When an In atom (bonded to 5 O; 3.11 Å from the defect) at interstitial H (charge -1; as a hydroxyl; nearest metals In at 2.8 Å, In at 2.9 Å, Ga at 2.9 Å, In at 3.0 Å and In at 3.1 Å) in amorphous In-Ga oxide (In:Ga = 2:1) is calculated with DFT (r2SCAN) (remark: not checked against measurements; a learned potential made the glass; metals trap two of the electrons, and in HSE06 such forms are almost never as stable as charge +1; includes a lasting rearrangement of the glass; without the cell's charged background, about 0.2 eV higher per unit of positive charge; with the core hole its sign may differ), the initial-state In 1s core-level binding energy shift relative to the In average in the defect-free film is -0.04 eV and the initial-state chemical shift of the In 1s XPS binding energy from the same atom's defect-free value is -0.01 eV.

When an In atom (bonded to 4 O; to 5 O without the defect; 3.84 Å from the defect) at an O vacancy with two H 3.9 and 4.1 Å away (charge 0; as two H on metals; the missing O was bonded to 3 Ga; the metals nearest to the vacant site are Ga at 2.1 Å, Ga at 2.1 Å, Ga at 2.8 Å, Ga at 2.9 Å and Ga at 2.9 Å) in amorphous ternary oxide containing indium and gallium in a mole ratio of 1 to 5 is calculated with DFT (r2SCAN) (remark: not checked against measurements; a learned potential made the glass; includes a lasting rearrangement of the glass; with the core hole its sign may differ), the initial-state In 1s core-level binding energy shift relative to the In average in the defect-free film is 0.17 eV and the initial-state chemical shift of the In 1s XPS binding energy from the same atom's defect-free value is -0.34 eV.

We ran DFT (r2SCAN) on an In atom (bonded to 6 O; 3.03 Å from the defect) at interstitial H (charge +1; as a hydroxyl; nearest metals In at 2.5 Å, Zn at 2.5 Å, Zn at 2.8 Å, In at 2.9 Å and In at 3.0 Å) in In-Ga-Zn oxide (amorphous, 3:2:1 metal atomic ratio) (remark: not checked against measurements; a learned potential made the glass; without the cell's charged background, about 0.2 eV higher per unit of positive charge; with the core hole its sign may differ) and found that its initial-state In 1s core-level binding energy shift relative to the In average in the defect-free film is 0.16 eV and its initial-state chemical shift of the In 1s XPS binding energy from the same atom's defect-free value is 0.20 eV.

When an In atom (bonded to 5 O; to 6 O without the defect; 2.34 Å from the defect) at an O vacancy holding two H (charge +2; as one H on metal and a hydroxyl; the missing O was bonded to 4 In; nearest metals In at 2.1 Å, In at 2.3 Å, In at 2.3 Å, In at 2.7 Å and Zn at 3.7 Å) in amorphous In-Zn oxide (In:Zn = 2:1) is calculated with DFT (r2SCAN) (remark: not checked against measurements; a learned potential made the glass; without the cell's charged background, about 0.2 eV higher per unit of positive charge; with the core hole its sign may differ), the initial-state In 1s core-level binding energy shift relative to the In average in the defect-free film is 0.18 eV and the initial-state chemical shift of the In 1s XPS binding energy from the same atom's defect-free value is 0.15 eV.